Computed values

According to r2SCAN, substitutional lead on the tantalum site (Pb_{Ta}) in A15 SnTa3 (1/24 substitution) has an energy of substitution of 1.69 eV.
According to PBEsol+D3(BJ), the (110) surface of CdGeN2 (I-42d) (3.5 Å film) has an EA of 4.13 eV.
According to HSE06@PBE, Al2PN(010) (Cm, monoclinic) (15.6-Å-thick slab) has an ionization potential of 6.01 eV.
At the PBEsol level, substitutional indium on the tin site (In_{Sn}) in Sn2AuPd8 (P-1, triclinic) (1/6 substitution) shows an energy of substitution of 0.19 eV.
At the HSE06 level, substitutional nitrogen on the oxygen site (N_{O}) (next to 4 La) in Ir2La2O7 (Fd-3m, cubic) (1/28 substitution) shows an energy of substitution of 5.26 eV.
According to PET-OMat-S (machine-learned potential), Sc5Y3C2N2S4 (Cm, monoclinic) has a v_t (polycrystal) of 4.376 km/s and a Debye temperature Θ_D from the average sound velocity of 569.4 K.
According to HSE06, CsAsH2(010) (Cm, monoclinic) (11.9-Å-thick slab) has an ionization potential of 3.95 eV.
At the PBEsol level, Mo2Ta2C3(001) (C2/m, monoclinic) (15.6-Å-thick slab) shows a D(E) averaged from about 0.2 eV below to about 0.2 eV above E_F of 0.430 states/eV per atom.